Calculated properties

Calculations on InGaZnO4 (R3m) with Ti on 11.1% of the Ga sites (1.4×10²¹ cm⁻³) (crystal with Ga and Zn in separate layers, periodic array of neutral dopants, at the undoped r2SCAN lattice, no spin-orbit coupling) with r²SCAN (remark: not checked against measurements; one dopant per cell can't show mixed charge states) yield a number of conduction-band electrons per donor of 1.
Calculations on tetragonal SnO2 (P42/mnm) with 4.17% of the Sn atoms replaced by Sb (1.1×10²¹ cm⁻³) (periodic charge-neutral doping, pristine r2SCAN lattice constants, SOC not included) with HSE06 on r2SCAN geometries (remark: not checked against measurements) yield a number of conduction-band electrons per donor of 1 and a computed band gap Eg of the undoped host of 2.828 eV.
With TASK on r2SCAN geometries, we obtain for ZnO (P63mc) at a doping level of 1.2×10²¹ cm⁻³ (2.78% substitution of Zn by B) (periodic charge-neutral doping, pristine r2SCAN lattice constants, SOC not included) (remark: not checked against measurements) a number of conduction-band electrons per donor of 1.
Calculations on Si3Ge (P-4m2) with Bi on 4.17% of the Si sites (1.5×10²¹ cm⁻³) (ordered alloy, periodic array of neutral dopants, site beside 2 Si and 2 Ge, at the undoped r2SCAN lattice, site symmetry mm2, no spin-orbit coupling) with LAK on r2SCAN geometries (remark: not checked against measurements; another form is close in energy, and other methods may prefer it) yield a number of conduction-band electrons per donor of 1.
Calculations on cubic SiC (3C, F-43m) doped with 7.6×10²⁰ cm⁻³ Te (1.56% of the Si sites) (periodic charge-neutral doping, pristine r2SCAN lattice constants, SOC not included) with LAK on r2SCAN geometries (remark: not checked against measurements) yield a number of conduction-band electrons per donor of 2.
With r²SCAN, we obtain for N-doped 4H-SiC (P6₃mc, 1.56% of C sites substituted, 7.6×10²⁰ cm⁻³) (dopants: neutral and periodic, site: quasi-cubic, neighbors: 4 Si, lattice: undoped r2SCAN, site symmetry: 3m, SOC: off) (remark: not checked against measurements; another form is close in energy, and other methods may prefer it) a number of conduction-band electrons per donor of 1.
With LAK on r2SCAN geometries, we obtain for Si (Fd-3m) substitutionally doped with 1.5×10²¹ cm⁻³ Te (3.12 at.%) (periodic charge-neutral doping, pristine r2SCAN lattice constants, SOC not included) (remark: not checked against measurements) a number of conduction-band electrons per donor of 2.
Calculations on ZnO (P63mc) with H on 2.08% of the O sites (8.8×10²⁰ cm⁻³) (periodic array of neutral dopants, at the undoped r2SCAN lattice, site symmetry 3m, no spin-orbit coupling) with HSE06 on r2SCAN geometries (remark: not checked against measurements; another form is close in energy, and other methods may prefer it) yield a number of conduction-band electrons per donor of 1.
With TASK on r2SCAN geometries, we obtain for F-43m SiGe containing 7.3×10²⁰ cm⁻³ of Sb_Ge defects (3.12% of Ge sites) (neutral dopants arranged periodically in an ordered alloy, fixed undoped r2SCAN cell, without spin-orbit interaction) (remark: not checked against measurements) a number of conduction-band electrons per donor of 1.
With HSE06 on r2SCAN geometries, we obtain for 1.0×10²¹ cm⁻³ Bi-doped SiC (polytype 4H, P63mc, C-site dopant fraction 2.08%) (uncharged dopants in a regular array, each on a hexagonal site next to 4 silicon atoms, r2SCAN lattice as before doping, 3m symmetry at the dopant, SOC ignored) (remark: not checked against measurements; another form is close in energy, and other methods may prefer it; one dopant per cell can't show mixed charge states) a number of conduction-band electrons per donor of 1.
Calculations on InAs (F-43m) with S on 6.25% of the As sites (1.1×10²¹ cm⁻³) (periodic array of neutral dopants, at the undoped r2SCAN+rVV10 lattice, no spin-orbit coupling) with HSE06 on r2SCAN geometries (remark: not checked against measurements) yield a number of conduction-band electrons per donor of 1 and a computed band gap Eg of the undoped host of 0.377 eV.
With r²SCAN, we obtain for Sn-substituted InGaZnO4 (R3m, 11.1% of the In sublattice, 1.4×10²¹ cm⁻³) (non-SOC calculation, crystal with distinct Ga and Zn layers, ordered array of charge-neutral dopants, undoped lattice constants from r2SCAN) (remark: not checked against measurements) a number of conduction-band electrons per donor of 1.
Calculations on InAs (F-43m) with Ge on 3.12% of the In sites (5.6×10²⁰ cm⁻³) (periodic array of neutral dopants, at the undoped r2SCAN+rVV10 lattice, no spin-orbit coupling) with TASK on r2SCAN geometries (remark: not checked against measurements) yield a number of conduction-band electrons per donor of 1.
With LAK on r2SCAN geometries, we obtain for Al-substituted InGaZnO4 (R3m, 11.1% of the Zn sublattice, 1.4×10²¹ cm⁻³) (non-SOC calculation, crystal with distinct Ga and Zn layers, ordered array of charge-neutral dopants, undoped lattice constants from r2SCAN) (remark: not checked against measurements) a number of conduction-band electrons per donor of 1.
With LAK on r2SCAN geometries, we obtain for F-43m InAs containing 2.8×10²⁰ cm⁻³ of Sn_In defects (1.56% of In sites) (periodic dopant array, charge state q = 0, cell fixed to the undoped r2SCAN+rVV10 lattice, no SOC) (remark: not checked against measurements) a number of conduction-band electrons per donor of 1.
With HSE06 on r2SCAN geometries, we obtain for ZnO (P63mc) at a doping level of 1.2×10²¹ cm⁻³ (2.78% substitution of Zn by Ge) (periodic charge-neutral doping, pristine r2SCAN lattice constants, SOC not included) (remark: not checked against measurements) a number of conduction-band electrons per donor of 2 and a computed band gap Eg of the undoped host of 2.514 eV.
Calculations on F-43m GaAs containing 3.4×10²⁰ cm⁻³ of Si_Ga defects (1.56% of Ga sites) (periodic charge-neutral doping, pristine r2SCAN lattice constants, SOC not included) with LAK on r2SCAN geometries (remark: not checked against measurements) yield a number of conduction-band electrons per donor of 1.
With LAK on r2SCAN geometries, we obtain for As-doped 4H-SiC (P6₃mc, 1.56% of Si sites substituted, 7.6×10²⁰ cm⁻³) (dopants: neutral and periodic, site: quasi-cubic, neighbors: 4 C, lattice: undoped r2SCAN, site symmetry: 3m, SOC: off) (remark: not checked against measurements; another form is close in energy, and other methods may prefer it) a number of conduction-band electrons per donor of 1.
With TASK on r2SCAN geometries, we obtain for 3C-SiC (F-43m) with P on 0.926% of the Si sites (4.5×10²⁰ cm⁻³) (periodic array of neutral dopants, at the undoped r2SCAN lattice, no spin-orbit coupling) (remark: not checked against measurements) a number of conduction-band electrons per donor of 1.
With LAK on r2SCAN geometries, we obtain for F-43m InP containing 3.1×10²⁰ cm⁻³ of Sn_In defects (1.56% of In sites) (periodic dopant array, charge state q = 0, cell fixed to the undoped r2SCAN+rVV10 lattice, no SOC) (remark: not checked against measurements; one dopant per cell can't show mixed charge states) a number of conduction-band electrons per donor of 1.
With HSE06 on r2SCAN geometries, we obtain for F-43m InAs with [Te_As] = 1.1×10²¹ cm⁻³ (6.25% of As sites) (periodic dopant array, charge state q = 0, cell fixed to the undoped r2SCAN+rVV10 lattice, no SOC) (remark: not checked against measurements) a number of conduction-band electrons per donor of 1 and a computed band gap Eg of the undoped host of 0.377 eV.
Calculations on Ge-substituted InGaZnO4 (R3m, 25% of the Zn sublattice, 3.1×10²¹ cm⁻³) (non-SOC calculation, crystal with distinct Ga and Zn layers, ordered array of charge-neutral dopants, undoped lattice constants from r2SCAN) with r²SCAN (remark: not checked against measurements) yield a number of conduction-band electrons per donor of 2.
Calculations on F-43m GaAs containing 6.9×10²⁰ cm⁻³ of Sn_Ga defects (3.12% of Ga sites) (periodic charge-neutral doping, pristine r2SCAN lattice constants, SOC not included) with LAK on r2SCAN geometries (remark: not checked against measurements) yield a number of conduction-band electrons per donor of 1.
With LAK on r2SCAN geometries, we obtain for heavily O-doped GaN (P6₃mc) at a doping level of 6.1×10²⁰ cm⁻³ (1.39% of N replaced) (periodic charge-neutral doping, pristine r2SCAN lattice constants, SOC not included) (remark: not checked against measurements) a number of conduction-band electrons per donor of 1.